Computed values

* polar orthorhombic (Pca21) HfO2 with N on 3.12% of the anion sites and H on 3.12% of the anion sites, Hf32O60N2H2 cell at zero stress, coherent polarization reversal in which polar layers become spacers and vice versa: r2SCAN+rVV10 average relative displacement of anions and cations on polarization reversal 0.561 Å, mean effective charge of an anion over its switching displacement -1.93 e